monoclinic Fe₂Pt₃Ni₂ in C2/m / DFT-HSE06 / calculated band gap: 0.0 eV
orthorhombic Ti₃VN₄ in Cmmm, -2.25% (001) biaxial strain, out-of-plane dimension fixed / DFT (LDA) / density of states within about 0.2 eV of the Fermi level: 0.455 states/eV per atom
tetragonal HfNbRuNi in P4mm / DFT (LDA) / mean Fermi velocity: 3.009 10⁵ m/s
trigonal ScInAl₂N₄ in P3m1, uniaxial strain ∥ [0001]: -3% / DFT-PBEsol (remark: without LO-TO splitting) / top optical phonon: 790 cm-1
rhombohedral LuAuO₂ in R3̄m / DSH / calculated band gap: 4.2 eV
In2Ga2P3As in R3m / DFT (LDA) (remark: doubtful: it includes the strain energy of another functional's geometry) / energy of formation: -0.3 eV/atom
tetragonal In₄PSb₃ in I4̄2m / AM05 / energy of formation: -0.1 eV/atom
rhombohedral SrBi₂SnO₆ in R3, -2.4% isotropic strain within the (101̄0) plane / LAK (remark: doubtful) / hole mass (harmonic mean over directions): 2.291 m_e